Relaxed structures from a DFT study of interstitial O near the interface of amorphous HfO2 on amorphous In2O3

They can include metastable forms and reference structures, such as a clean host or a free molecule. Learned potentials proposed many of the starting structures, and made any amorphous part.

A periodic cell (Hf40In52O159), relaxed in r2SCAN:
251
Lattice="11 0 0 0 11 0 0 0 26.2338" pbc="T T T"
O 10.937 9.524 0.022
Hf 5.402 5.566 0.171
Hf 7.745 8.223 0.213
O 5.868 9.544 0.215
O 9.539 7.235 0.303
O 10.939 4.62 0.443
O 1.113 0.885 0.53
In 9.833 0.24 0.612
O 3.785 6.598 0.571
O 7.737 0.902 0.729
In 1.714 5.792 0.791
O 2.705 3.761 0.976
O 2.837 9.749 1.103
In 0.773 2.924 1.34
In 5.732 0.425 1.352
In 4.378 8.399 1.478
O 3.792 1.359 1.564
O 8.698 9.459 1.666
O 9.923 2.015 1.818
O 6.529 7.493 1.794
In 7.953 2.908 1.99
O 5.526 4.774 1.997
In 10.681 8.456 1.964
O 1.458 7.426 2.201
In 2.149 0.214 2.428
O 6.099 2.137 2.579
In 4.189 3.185 2.64
O 1.025 4.92 2.877
O 8.203 4.74 3.073
O 0.213 10.3 3.138
O 5.626 10.232 3.169
O 1.393 2.043 3.251
In 7.432 9.115 3.28
In 6.454 5.998 3.418
O 4.224 7.565 3.446
In 10.115 5.415 3.581
O 9.799 7.501 3.675
In 10.311 1.44 3.828
In 2.337 6.567 3.875
O 8.267 1.975 4.016
O 3.488 4.582 4.163
O 2.747 10.61 4.426
In 6.367 0.975 4.484
O 4.383 2.065 4.573
O 10.4 3.481 4.62
In 1.534 3.714 4.631
O 7.014 7.611 4.597
In 4.267 9.097 4.891
O 7.869 10.389 4.91
In 0.879 9.769 5.163
In 8.319 3.613 5.415
O 6.418 5.021 5.383
O 2.24 8.152 5.394
O 1.237 5.676 5.595
In 8.867 7.577 5.638
O 10.665 0.564 5.664
O 9.235 5.551 5.714
In 4.797 3.754 5.771
In 3.238 0.979 6.008
O 5.155 10.737 6.123
O 6.731 2.386 6.157
O 1.837 2.672 6.403
O 10.323 8.932 6.421
In 8.949 10.624 6.612
O 4.62 7.929 6.676
In 10.71 5.065 7.122
In 6.021 6.336 7.095
In 2.626 6.774 7.056
O 4.165 5.216 7.21
O 9.612 3.156 7.344
O 7.546 7.909 7.252
O 1.914 10.963 7.318
In 0.312 1.636 7.45
O 4.225 2.361 7.416
In 5.998 1.331 7.769
In 5.77 9.294 7.877
O 1.549 5.101 8.163
O 7.432 10.772 8.172
O 10.152 0.07 8.301
O 10.105 6.727 8.376
In 2.927 3.623 8.453
In 0.086 8.979 8.509
O 7.229 5.195 8.591
O 1.749 7.725 8.698
O 4.732 10.881 8.917
In 8.601 3.506 9.242
In 8.145 7.181 9.205
O 5.898 7.657 9.205
In 2.598 0.29 9.328
O 1.461 2.178 9.259
O 6.587 2.389 9.497
O 10.388 4.414 9.772
In 0.705 6.098 9.813
O 9.373 8.878 9.81
In 8.809 10.902 9.953
O 3.952 4.239 10.132
O 1.15 10.027 10.088
In 5.951 4.471 10.171
O 9.344 1.876 10.529
In 5.574 0.776 10.732
O 3.579 1.098 11.007
In 0.318 2.998 10.979
O 7.773 4.294 11.206
O 7.723 7.289 11.335
In 5.521 7.914 11.273
O 6.345 9.883 11.277
O 3.441 7.356 11.376
O 1.523 4.855 11.478
O 0.309 7.307 11.498
In 1.933 8.686 11.462
O 5.598 5.806 11.836
In 3.535 5.277 12.024
In 9.452 8.235 12.008
O 9.007 10.414 12.062
O 6.654 1.412 12.368
In 8.329 2.659 12.356
O 0.94 1.798 12.635
In 3.034 1.802 12.832
O 10.173 3.7 12.765
O 1.844 10.24 12.785
In 7.516 5.733 12.894
O 4.224 3.47 13.039
In 0.125 5.536 13.015
In 10.794 10.988 13.118
In 7.153 10.55 13.164
O 4.611 8.749 13.309
O 9.353 6.581 13.478
O 10.51 9.007 13.667
O 9.287 1.567 13.924
O 7.175 3.74 14.102
O 1.404 4.058 14.248
O 5.599 9.468 14.16
O 3.965 5.813 14.255
O 3.769 0.857 14.498
O 6.577 6.781 14.522
Hf 0.104 2.619 14.589
O 0.824 6.534 14.721
Hf 5.153 4.028 14.774
In 2.322 10.291 14.764
O 7.108 0.357 15.138
O 0.617 0.567 15.05
Hf 4.793 7.668 15.125
Hf 10.489 7.987 15.353
O 8.408 8.636 15.42
Hf 7.989 2.264 15.521
Hf 2.316 5.417 15.545
O 9.653 3.656 15.611
O 1.27 8.828 15.782
O 3.49 3.692 15.908
Hf 4.953 0.478 16.12
O 5.885 2.478 16.098
O 3.8 9.607 16.109
O 5.913 5.197 16.371
O 3.287 7.012 16.404
Hf 7.437 7.014 16.431
O 9.268 0.961 16.507
O 9.539 6.439 16.517
O 0.872 2.431 16.603
Hf 8.22 10.22 16.674
O 5.825 7.987 16.777
O 10.209 9.613 17.115
O 6.226 10.532 17.342
Hf 0.16 0.677 17.391
O 7.992 3.149 17.45
Hf 9.425 4.629 17.357
O 1.723 4.965 17.411
Hf 2.43 8.524 17.435
O 3.702 1.095 17.543
Hf 2.567 3.017 17.662
Hf 6.247 4.017 17.888
O 8.069 8.406 18.031
O 1.621 10.349 17.98
O 0.78 7.446 18.133
O 7.66 5.61 18.182
O 4.425 3.437 18.491
O 8.265 10.706 18.758
O 1.571 1.617 18.946
O 10.639 4.372 18.852
Hf 10.096 8.466 18.879
O 10.179 1.481 19.045
Hf 6.554 9.645 19.109
O 3.319 8.97 19.283
Hf 2.991 0.113 19.393
Hf 1.267 5.764 19.376
O 2.165 3.834 19.65
O 3.224 6.171 19.617
O 5.91 7.824 19.617
O 5.035 10.822 19.827
O 9.211 6.978 19.914
O 6.171 4.479 20.006
Hf 0.297 2.863 20.143
Hf 7.222 6.355 20.192
O 10.415 9.83 20.267
Hf 8.948 0.604 20.412
Hf 4.141 3.686 20.48
O 7.237 1.806 20.644
O 0.576 7.436 20.641
Hf 4.088 7.545 20.631
O 3.694 1.707 20.795
O 7.188 10.211 21.052
O 0.349 4.901 21.198
O 1.948 10.702 21.202
O 9.631 2.462 21.329
O 8.437 5.109 21.382
Hf 5.659 0.774 21.513
O 5.528 6.479 21.647
Hf 0.885 9.068 21.781
Hf 7.475 3.465 21.876
Hf 9.946 6.492 21.864
O 1.121 2.427 22.009
O 3.228 4.695 21.958
O 7.853 7.585 21.954
O 5.401 2.886 22.126
O 2.822 7.975 22.136
O 9.356 0.094 22.371
O 10.053 8.49 22.663
O 4.295 10.876 22.685
Hf 2.531 1.043 22.804
Hf 8.076 9.534 22.852
Hf 1.361 4.422 23.028
Hf 10.28 1.734 23.269
O 6.554 4.7 23.347
O 0.602 6.404 23.277
Hf 6.661 6.726 23.426
O 6.81 0.291 23.492
O 8.292 2.724 23.502
Hf 4.487 4.392 23.572
O 6.223 8.765 23.658
O 0.871 0.53 23.804
O 3.024 2.81 23.795
O 9.107 6.287 23.917
O 1.195 8.975 23.864
O 10.803 3.609 24.023
Hf 2.681 7.276 24.119
O 4.711 6.372 24.185
O 2.575 5.215 24.446
Hf 5.086 10.285 24.515
Hf 10.492 7.864 24.727
O 3.196 0.431 24.828
O 8.63 9.047 24.798
O 3.567 8.918 24.931
O 9.399 1.074 25
Hf 7.47 1.744 25.083
In 9.415 4.7 25.277
O 5.511 1.149 25.532
O 4.949 3.868 25.499
O 6.925 6.584 25.548
Hf 1.827 10.119 25.541
O 1.281 7.314 25.651
In 3.536 2.26 25.852
O 7.891 3.55 26.14

A periodic cell (Hf40In52O159), relaxed in r2SCAN:
251
Lattice="11 0 0 0 11 0 0 0 26.2338" pbc="T T T"
O 10.886 9.498 0.012
Hf 7.722 8.15 0.202
Hf 5.579 5.488 0.32
O 9.529 7.159 0.264
O 5.845 9.477 0.256
O 10.994 4.583 0.407
O 3.895 6.461 0.527
In 9.841 0.241 0.628
O 1.063 0.839 0.575
In 1.812 5.705 0.552
O 7.734 0.882 0.747
O 2.719 3.688 0.995
O 2.792 9.672 1.119
In 5.727 0.352 1.386
In 0.762 2.922 1.424
In 4.33 8.299 1.416
O 3.776 1.277 1.592
O 6.504 7.202 1.651
O 8.663 9.343 1.668
O 9.902 1.995 1.895
In 10.712 8.321 1.895
In 7.922 2.863 2.043
O 5.573 4.608 2.1
O 1.491 7.231 2.078
In 2.115 0.149 2.447
O 6.093 2.019 2.647
In 4.18 3.07 2.697
O 0.996 4.74 2.913
O 8.244 4.712 3.05
O 0.188 10.18 3.071
O 5.611 10.154 3.209
O 1.365 1.948 3.299
In 7.466 9.154 3.318
O 4.241 7.483 3.391
In 6.484 5.926 3.453
In 10.141 5.33 3.634
O 10.008 7.452 3.746
In 2.345 6.424 3.783
In 10.279 1.417 3.911
O 8.236 1.972 4.099
O 3.489 4.496 4.182
O 7.128 7.564 4.509
O 2.663 10.54 4.492
In 6.328 0.924 4.568
O 4.337 1.975 4.649
In 1.556 3.597 4.675
O 10.41 3.404 4.78
In 4.214 9.02 4.845
O 7.872 10.393 4.942
In 0.775 9.573 5.04
O 2.221 8.028 5.279
O 6.405 4.972 5.415
In 8.282 3.562 5.515
O 1.246 5.578 5.573
In 8.928 7.515 5.644
O 10.691 0.457 5.693
O 9.212 5.483 5.693
In 4.786 3.679 5.819
In 3.183 0.844 6.119
O 5.076 10.644 6.144
O 6.679 2.349 6.243
O 1.824 2.539 6.447
O 10.34 8.879 6.48
O 4.6 7.859 6.631
In 8.971 10.549 6.662
In 10.732 4.937 7.043
In 2.602 6.706 6.992
In 6.005 6.286 7.149
O 4.159 5.154 7.234
O 7.557 7.842 7.193
O 9.6 3.088 7.434
In 0.299 1.579 7.524
O 4.192 2.288 7.476
O 1.844 10.859 7.566
In 5.71 9.281 7.839
In 5.98 1.325 7.897
O 1.551 5.01 8.139
O 7.38 10.726 8.079
O 10.094 0.1 8.404
O 10.063 6.446 8.354
In 2.945 3.582 8.53
O 7.251 5.09 8.608
O 1.677 7.681 8.573
In 0.332 9.238 8.574
O 4.673 10.856 8.984
In 8.241 7.145 9.102
O 5.937 7.628 9.124
O 1.482 2.135 9.347
In 8.691 3.466 9.36
In 2.618 0.292 9.539
O 6.537 2.292 9.69
In 0.707 6.047 9.741
O 9.531 8.854 9.706
O 10.466 4.297 9.956
In 8.598 10.78 10.001
O 3.994 4.2 10.175
In 5.989 4.432 10.19
O 1.297 9.971 10.431
O 9.206 1.765 10.684
In 5.515 0.708 10.847
O 6.696 10.021 10.895
In 0.447 2.916 11.12
O 3.56 1.115 11.234
O 7.902 7.318 11.194
In 5.647 7.975 11.167
O 7.814 4.248 11.282
O 3.544 7.437 11.265
O 1.636 4.78 11.514
O 0.445 7.171 11.454
O 5.72 5.876 11.722
In 9.683 8.274 11.827
In 1.973 8.621 11.88
In 3.624 5.426 11.975
O 8.991 10.297 12.113
In 8.32 2.642 12.47
In 7.658 5.868 12.726
O 6.418 1.084 12.758
O 1.019 1.619 12.757
O 10.247 3.678 12.848
In 0.222 5.525 12.991
In 3.253 2.064 13.056
O 4.391 3.764 13.111
O 5.818 8.62 13.18
In 10.533 0.051 13.262
O 0.182 9.08 13.3
In 7.228 10.117 13.348
O 9.492 6.79 13.406
O 3.099 9.187 13.527
O 5.2 1.101 13.663
O 9.265 1.576 13.999
O 7.19 3.458 14.114
O 3.982 6.138 14.175
O 1.516 4.075 14.281
Hf 0.175 2.672 14.617
O 6.777 5.983 14.581
O 0.809 6.537 14.728
Hf 4.486 8.161 14.731
Hf 5.397 4.347 14.792
O 8.712 9.231 14.75
O 3.226 1.253 14.949
In 2.186 10.454 14.893
Hf 10.45 8.055 15.148
O 7.024 0.354 15.196
O 0.412 0.549 15.15
Hf 2.434 5.557 15.533
Hf 7.981 2.247 15.628
O 9.688 3.666 15.624
O 6.157 8.411 15.824
O 1.207 8.843 15.756
O 3.617 3.922 15.923
Hf 4.968 0.691 16.04
O 3.943 9.833 15.971
O 5.942 2.666 16.241
O 9.281 6.57 16.281
O 3.347 7.253 16.349
Hf 7.176 6.865 16.424
Hf 8.118 10.135 16.541
O 9.158 0.898 16.633
O 0.887 2.476 16.612
O 5.72 5.402 16.697
O 10.098 9.463 16.941
Hf 9.43 4.767 17.283
Hf 0.111 0.769 17.394
O 1.747 5.086 17.374
Hf 2.245 8.515 17.439
O 8.069 3.272 17.48
O 6.231 10.743 17.453
O 3.761 1.209 17.631
Hf 2.613 3.121 17.611
O 7.861 8.395 17.757
O 1.608 10.454 17.814
Hf 6.263 4.03 17.99
O 7.676 5.651 18.235
O 0.644 7.501 18.154
O 4.414 3.518 18.543
O 10.619 4.46 18.798
Hf 9.903 8.638 18.813
O 8.47 10.412 18.821
O 1.532 1.684 18.934
O 10.117 1.549 19.055
Hf 6.557 9.709 19.102
O 3.2 9.069 19.2
Hf 2.985 0.195 19.32
Hf 1.221 5.826 19.381
O 5.857 7.859 19.374
O 2.149 3.902 19.628
O 3.154 6.306 19.563
O 9.086 7.187 19.909
O 4.984 10.735 19.928
Hf 0.268 2.927 20.124
O 6.167 4.48 20.081
Hf 7.168 6.416 20.205
O 10.513 9.901 20.238
Hf 8.951 0.615 20.434
Hf 4.109 3.687 20.515
Hf 4.05 7.691 20.511
O 7.221 1.81 20.596
O 0.544 7.418 20.671
O 3.698 1.725 20.77
O 7.201 10.25 21.058
O 0.308 4.912 21.19
O 1.954 10.763 21.197
O 9.6 2.496 21.343
O 8.447 5.146 21.3
Hf 5.645 0.79 21.543
O 5.499 6.654 21.507
Hf 0.874 9.114 21.721
Hf 7.469 3.5 21.83
Hf 9.926 6.536 21.839
O 1.108 2.471 21.991
O 3.212 4.731 21.981
O 7.817 7.604 21.99
O 2.814 8.074 22.051
O 5.392 2.867 22.154
O 9.345 0.123 22.374
O 10.033 8.53 22.637
O 4.276 10.937 22.732
Hf 2.481 1.058 22.808
Hf 8.062 9.559 22.873
Hf 1.337 4.443 23.023
O 6.485 4.785 23.211
O 0.663 6.454 23.225
Hf 10.247 1.788 23.284
Hf 6.509 6.804 23.372
O 6.802 0.326 23.519
O 8.226 2.776 23.514
Hf 4.461 4.396 23.61
O 6.178 8.834 23.641
O 0.827 0.597 23.819
O 3.009 2.821 23.81
O 1.177 9.04 23.814
O 9.219 6.286 23.896
O 10.77 3.655 24.007
O 4.583 6.434 23.971
Hf 2.646 7.311 24.003
O 2.515 5.229 24.514
Hf 5.044 10.307 24.534
Hf 10.489 7.875 24.679
O 8.598 9.018 24.797
O 3.149 0.426 24.87
O 3.545 8.912 24.915
O 9.374 1.122 25.022
Hf 7.448 1.77 25.099
In 9.409 4.748 25.322
O 6.902 6.56 25.422
O 4.987 3.885 25.511
O 5.496 1.134 25.582
O 1.3 7.391 25.607
Hf 1.798 10.08 25.557
In 3.545 2.245 25.871
O 7.846 3.601 26.188

A periodic cell (Hf40In52O159, charge +1, net moment 1 μB), relaxed in r2SCAN:
251
Lattice="11 0 0 0 11 0 0 0 26.2338" pbc="T T T"
O 10.865 9.499 0.009
Hf 7.71 8.125 0.229
Hf 5.638 5.444 0.344
O 9.525 7.148 0.274
O 5.809 9.438 0.291
O 10.971 4.586 0.436
O 3.927 6.394 0.514
In 9.811 0.23 0.64
O 1.052 0.848 0.561
In 1.818 5.681 0.557
O 7.715 0.879 0.751
O 2.718 3.671 0.992
O 2.752 9.704 1.096
In 4.217 8.268 1.333
In 5.724 0.322 1.409
In 0.758 2.907 1.397
O 3.788 1.272 1.602
O 6.577 7.099 1.63
O 8.667 9.352 1.667
O 9.901 1.987 1.89
In 10.756 8.324 1.876
O 1.569 7.266 2.048
In 7.923 2.854 2.051
O 5.611 4.571 2.124
In 2.121 0.168 2.443
O 6.108 1.996 2.658
In 4.202 3.061 2.705
O 1.042 4.779 2.892
O 8.262 4.679 3.106
O 0.212 10.189 3.062
O 1.381 1.969 3.28
O 4.283 7.507 3.33
In 7.516 9.19 3.347
O 5.654 10.181 3.275
In 6.505 5.939 3.451
In 10.173 5.341 3.594
O 10.069 7.461 3.721
In 2.393 6.44 3.762
In 10.312 1.432 3.912
O 8.273 1.964 4.097
O 3.529 4.518 4.173
O 7.192 7.572 4.495
O 2.713 10.572 4.492
In 6.368 0.95 4.582
In 1.598 3.619 4.648
O 4.369 2.003 4.662
O 10.453 3.429 4.76
In 4.265 9.052 4.785
In 0.829 9.589 5.015
O 7.913 10.408 4.983
O 2.276 8.049 5.248
O 6.429 5.012 5.409
In 8.312 3.607 5.453
O 1.31 5.6 5.559
In 9.002 7.539 5.627
O 10.763 0.479 5.688
O 9.255 5.508 5.666
In 4.818 3.713 5.822
In 3.237 0.874 6.131
O 6.727 2.401 6.225
O 5.148 10.713 6.176
O 1.888 2.577 6.427
O 10.421 8.899 6.465
O 4.663 7.912 6.559
In 9.048 10.556 6.664
In 10.794 4.96 6.989
In 2.66 6.736 6.962
In 6.059 6.344 7.106
O 4.21 5.202 7.24
O 7.629 7.925 7.163
O 9.693 3.126 7.429
In 0.377 1.628 7.507
O 4.245 2.327 7.489
O 1.942 10.903 7.611
In 5.78 9.338 7.774
In 6.049 1.374 7.883
O 1.594 5.032 8.131
O 7.476 10.774 8.15
O 10.137 6.501 8.271
O 10.213 0.122 8.366
In 3.005 3.63 8.531
O 7.306 5.169 8.584
O 1.77 7.715 8.568
In 0.437 9.277 8.553
In 8.322 7.178 9.045
O 5.949 7.652 9.008
O 4.785 10.919 9.031
In 8.735 3.546 9.31
O 1.546 2.183 9.354
In 2.704 0.352 9.589
O 6.678 2.385 9.601
In 0.744 6.104 9.693
O 9.594 8.893 9.66
In 8.776 10.897 9.935
O 10.458 4.441 10.01
O 4.052 4.198 10.2
In 6.046 4.46 10.158
O 1.366 10.006 10.447
O 9.404 1.87 10.604
In 5.61 0.761 10.865
In 5.662 7.956 11.015
In 0.408 2.946 11.055
O 7.913 7.324 11.133
O 6.553 9.893 11.186
O 3.635 1.1 11.336
O 7.853 4.321 11.269
O 3.585 7.452 11.266
O 0.464 7.189 11.43
O 1.683 4.779 11.543
O 5.73 5.907 11.712
In 9.678 8.294 11.775
In 1.992 8.618 11.872
In 3.664 5.423 11.991
O 9.122 10.361 11.965
O 6.786 1.326 12.415
In 8.344 2.685 12.415
O 1.011 1.651 12.697
In 7.661 5.89 12.722
O 10.246 3.701 12.871
In 0.211 5.546 12.929
In 3.086 2.199 13.029
O 4.435 3.709 13.134
In 10.623 0.074 13.19
In 7.407 10.523 13.227
O 5.683 8.181 13.279
O 0.16 9.077 13.289
O 9.481 6.826 13.37
O 3.035 9.016 13.616
O 5.571 9.438 13.724
O 9.262 1.542 13.97
O 7.18 3.503 14.171
O 1.566 3.95 14.241
O 3.92 6.052 14.257
O 3.666 0.969 14.595
Hf 0.108 2.671 14.615
O 6.743 6.005 14.58
O 0.746 6.468 14.731
O 8.624 9.292 14.661
Hf 5.366 4.339 14.833
In 2.209 10.436 14.874
Hf 4.289 8.055 14.985
O 0.497 0.577 15.092
Hf 10.403 8.058 15.114
O 6.896 0.431 15.156
Hf 2.342 5.456 15.548
Hf 7.92 2.26 15.61
O 9.671 3.66 15.644
O 1.155 8.834 15.753
O 3.553 3.845 15.965
O 5.997 8.316 15.959
Hf 4.894 0.657 16.224
O 3.734 9.764 16.216
O 5.874 2.621 16.276
O 9.235 6.561 16.266
Hf 7.136 6.829 16.456
O 3.203 7.144 16.458
Hf 8.072 10.131 16.487
O 9.13 0.876 16.583
O 0.869 2.454 16.611
O 5.673 5.364 16.715
O 10.008 9.404 16.869
Hf 9.395 4.769 17.294
Hf 0.049 0.802 17.427
O 1.639 5.037 17.388
O 6.216 10.709 17.447
O 8.024 3.268 17.464
Hf 2.16 8.55 17.478
O 3.62 1.193 17.638
Hf 2.538 3.136 17.688
O 7.815 8.4 17.74
O 1.44 10.434 17.936
Hf 6.223 4.003 18.021
O 7.634 5.639 18.243
O 0.566 7.49 18.171
O 4.378 3.458 18.576
O 10.555 4.456 18.83
Hf 9.841 8.638 18.792
O 8.442 10.414 18.803
O 1.468 1.7 18.973
O 10.051 1.567 19.059
Hf 6.536 9.686 19.118
O 3.123 9.074 19.248
Hf 2.892 0.175 19.405
Hf 1.16 5.829 19.406
O 5.816 7.853 19.379
O 3.093 6.311 19.549
O 2.107 3.912 19.667
O 9.034 7.203 19.906
O 4.949 10.752 19.896
O 6.124 4.47 20.092
Hf 0.208 2.936 20.164
Hf 7.127 6.407 20.225
O 10.449 9.881 20.25
Hf 8.917 0.592 20.446
Hf 4.077 3.669 20.549
Hf 4 7.673 20.518
O 7.187 1.798 20.603
O 0.502 7.395 20.696
O 3.636 1.706 20.808
O 7.17 10.233 21.056
O 0.26 4.898 21.215
O 1.887 10.764 21.222
O 8.414 5.13 21.292
O 9.558 2.477 21.365
Hf 5.613 0.773 21.547
O 5.458 6.648 21.502
Hf 0.82 9.095 21.731
Hf 7.437 3.487 21.844
Hf 9.882 6.523 21.856
O 1.066 2.462 22.016
O 3.18 4.728 21.993
O 7.783 7.585 22.002
O 2.771 8.072 22.054
O 5.359 2.846 22.158
O 9.315 0.111 22.39
O 9.997 8.514 22.647
O 4.241 10.908 22.728
Hf 2.46 1.062 22.831
Hf 8.036 9.547 22.893
Hf 1.307 4.435 23.045
O 6.442 4.784 23.199
O 0.641 6.446 23.233
Hf 10.218 1.777 23.305
Hf 6.458 6.805 23.378
O 6.769 0.326 23.516
O 8.198 2.782 23.534
Hf 4.426 4.401 23.632
O 6.145 8.836 23.639
O 2.979 2.823 23.821
O 1.142 9.033 23.819
O 0.806 0.589 23.85
O 9.21 6.266 23.903
O 4.537 6.442 23.949
O 10.749 3.64 24.037
Hf 2.608 7.309 24.008
O 2.492 5.221 24.53
Hf 5.016 10.299 24.539
Hf 10.466 7.858 24.69
O 8.572 9 24.803
O 3.14 0.434 24.86
O 3.511 8.906 24.936
O 9.339 1.116 25.034
Hf 7.415 1.77 25.112
In 9.393 4.744 25.341
O 6.888 6.558 25.399
O 4.997 3.859 25.508
Hf 1.754 10.115 25.536
O 5.481 1.101 25.599
O 1.272 7.366 25.617
In 3.55 2.237 25.882
O 7.808 3.621 26.209

A periodic cell (Hf40In52O159, charge +1, net moment 1 μB), relaxed in r2SCAN:
251
Lattice="11 0 0 0 11 0 0 0 26.2338" pbc="T T T"
O 10.913 9.496 0.026
Hf 5.451 5.535 0.217
Hf 7.733 8.19 0.196
O 5.854 9.525 0.223
O 9.532 7.216 0.324
O 1.108 0.817 0.524
O 10.933 4.575 0.472
In 9.786 0.195 0.594
In 1.787 5.673 0.61
O 3.813 6.541 0.606
O 7.721 0.885 0.711
O 2.685 3.689 0.981
In 0.748 2.817 1.227
O 2.736 9.607 1.175
In 5.745 0.396 1.356
In 4.405 8.372 1.46
O 3.791 1.294 1.564
O 8.661 9.446 1.659
O 9.903 1.963 1.799
O 6.505 7.42 1.756
In 10.64 8.457 1.946
In 7.946 2.906 1.994
O 5.533 4.717 2.031
O 1.465 7.354 2.166
In 2.14 0.193 2.433
O 6.106 2.096 2.585
In 4.183 3.134 2.646
O 1.071 5.2 2.85
O 8.203 4.759 3.034
O 0.221 10.273 3.13
O 1.395 2.093 3.193
O 5.617 10.201 3.174
In 7.436 9.122 3.294
In 6.456 5.986 3.425
O 4.247 7.572 3.449
In 10.092 5.447 3.554
O 9.835 7.529 3.677
In 10.318 1.457 3.812
In 2.431 6.561 3.93
O 8.281 2.017 4.031
O 3.483 4.567 4.152
O 2.739 10.627 4.428
In 6.373 0.986 4.497
O 10.437 3.529 4.502
O 4.384 2.071 4.575
In 1.54 3.737 4.62
O 7.057 7.6 4.58
In 4.278 9.125 4.889
O 7.875 10.418 4.895
In 0.88 9.778 5.174
In 8.33 3.629 5.434
O 6.431 5.027 5.387
O 2.252 8.161 5.385
O 10.663 0.581 5.644
O 1.27 5.67 5.612
O 9.272 5.55 5.701
In 8.889 7.574 5.657
In 4.809 3.757 5.779
In 3.234 0.989 6.016
O 5.157 10.755 6.115
O 6.727 2.398 6.161
O 1.823 2.671 6.376
O 10.324 8.948 6.42
In 8.947 10.637 6.608
O 4.63 7.945 6.667
In 6.025 6.346 7.112
In 2.644 6.79 7.077
In 10.73 5.076 7.151
O 4.179 5.226 7.203
O 7.553 7.915 7.249
O 9.615 3.168 7.302
O 1.906 10.961 7.312
In 0.317 1.639 7.447
O 4.217 2.372 7.414
In 5.994 1.341 7.775
In 5.772 9.302 7.887
O 1.577 5.121 8.176
O 7.428 10.78 8.164
O 10.147 0.084 8.294
O 10.115 6.748 8.372
In 2.936 3.63 8.472
In 0.086 8.993 8.518
O 7.242 5.202 8.588
O 1.754 7.747 8.697
O 4.727 10.89 8.911
O 1.463 2.184 9.248
In 8.602 3.512 9.232
In 8.151 7.19 9.21
O 5.899 7.655 9.2
In 2.593 0.292 9.332
O 6.59 2.4 9.494
O 10.409 4.411 9.712
In 0.72 6.114 9.821
O 9.369 8.893 9.807
In 8.803 10.914 9.954
O 3.963 4.256 10.137
O 1.145 10.036 10.097
In 5.962 4.484 10.181
O 9.344 1.89 10.518
In 5.569 0.787 10.734
O 3.576 1.122 10.998
In 0.316 3.011 10.973
O 7.789 4.31 11.199
O 7.724 7.299 11.335
In 5.52 7.922 11.275
O 6.345 9.893 11.265
O 3.436 7.362 11.368
O 1.521 4.864 11.473
O 0.309 7.319 11.498
In 1.934 8.699 11.481
O 5.602 5.816 11.841
In 3.536 5.285 12.029
In 9.451 8.249 12.009
O 9.005 10.427 12.06
O 6.656 1.423 12.363
In 8.328 2.672 12.354
O 0.936 1.812 12.632
In 3.03 1.807 12.832
O 10.173 3.716 12.751
O 1.852 10.264 12.787
In 7.519 5.745 12.9
O 4.22 3.479 13.04
In 0.128 5.546 13.02
In 10.793 0.003 13.117
In 7.15 10.561 13.16
O 4.614 8.751 13.301
O 9.356 6.597 13.484
O 10.517 9.02 13.661
O 9.288 1.582 13.923
O 7.173 3.749 14.1
O 1.404 4.07 14.248
O 5.598 9.475 14.151
O 3.962 5.822 14.259
O 3.769 0.871 14.501
O 6.574 6.787 14.524
Hf 0.104 2.632 14.59
O 0.824 6.543 14.726
Hf 5.151 4.036 14.775
In 2.319 10.308 14.77
O 7.104 0.366 15.137
O 0.615 0.582 15.052
Hf 4.791 7.681 15.126
Hf 10.483 7.993 15.345
O 8.406 8.643 15.42
Hf 7.988 2.274 15.521
O 9.652 3.668 15.609
Hf 2.317 5.425 15.551
O 1.262 8.838 15.777
O 3.488 3.7 15.914
Hf 4.954 0.489 16.12
O 5.884 2.489 16.104
O 3.799 9.616 16.106
O 5.914 5.203 16.375
O 3.288 7.021 16.409
Hf 7.434 7.016 16.43
O 9.264 0.967 16.507
O 9.537 6.447 16.524
O 0.867 2.445 16.607
Hf 8.216 10.226 16.671
O 5.827 7.998 16.777
O 10.204 9.619 17.117
O 6.226 10.543 17.345
Hf 0.154 0.687 17.389
Hf 9.428 4.634 17.36
O 1.727 4.974 17.423
Hf 2.42 8.534 17.426
O 3.702 1.105 17.548
O 7.995 3.156 17.451
Hf 2.567 3.024 17.667
Hf 6.244 4.017 17.888
O 8.067 8.407 18.034
O 1.618 10.36 17.976
O 0.78 7.451 18.142
O 7.658 5.611 18.185
O 4.419 3.451 18.505
O 8.265 10.704 18.763
O 1.567 1.625 18.949
O 10.639 4.377 18.863
Hf 10.088 8.469 18.871
O 10.174 1.482 19.052
Hf 6.552 9.645 19.105
O 3.311 8.969 19.277
Hf 2.987 0.121 19.385
Hf 1.266 5.765 19.381
O 3.232 6.145 19.647
O 5.912 7.824 19.616
O 2.158 3.837 19.669
O 5.026 10.82 19.827
O 9.215 6.976 19.921
O 6.177 4.475 20.013
Hf 0.291 2.864 20.147
Hf 7.225 6.353 20.183
O 10.414 9.823 20.271
Hf 8.942 0.602 20.414
Hf 4.13 3.714 20.489
Hf 4.086 7.554 20.617
O 7.233 1.804 20.655
O 0.583 7.426 20.654
O 3.696 1.719 20.794
O 7.179 10.21 21.057
O 0.339 4.892 21.221
O 1.947 10.707 21.203
O 9.628 2.458 21.338
O 8.429 5.113 21.393
Hf 5.643 0.783 21.502
O 5.521 6.472 21.633
Hf 0.875 9.072 21.772
Hf 7.468 3.468 21.877
Hf 9.951 6.483 21.862
O 1.119 2.426 22.023
O 3.217 4.699 22.009
O 7.847 7.582 21.964
O 5.393 2.891 22.137
O 2.831 7.991 22.131
O 9.352 0.086 22.375
O 10.053 8.479 22.668
O 4.294 10.882 22.695
Hf 2.518 1.031 22.808
Hf 8.071 9.526 22.849
Hf 1.356 4.41 23.044
Hf 10.278 1.726 23.266
O 0.633 6.403 23.282
O 6.544 4.693 23.363
Hf 6.622 6.724 23.401
O 6.812 0.282 23.511
O 8.293 2.736 23.511
Hf 4.491 4.367 23.599
O 6.212 8.758 23.664
O 0.862 0.516 23.804
O 3.028 2.788 23.818
O 9.149 6.269 23.93
O 1.191 8.965 23.862
O 10.814 3.589 24.055
Hf 2.679 7.265 24.088
O 4.673 6.361 24.156
O 2.531 5.197 24.536
Hf 5.078 10.274 24.508
Hf 10.489 7.841 24.72
O 8.627 9.027 24.8
O 3.181 0.386 24.852
O 9.393 1.076 25.002
O 3.563 8.886 24.953
Hf 7.459 1.733 25.069
In 9.402 4.671 25.278
O 5.499 1.135 25.534
O 4.946 3.861 25.533
O 6.921 6.567 25.516
Hf 1.818 10.061 25.547
O 1.29 7.329 25.666
In 3.561 2.218 25.851
O 7.867 3.55 26.153
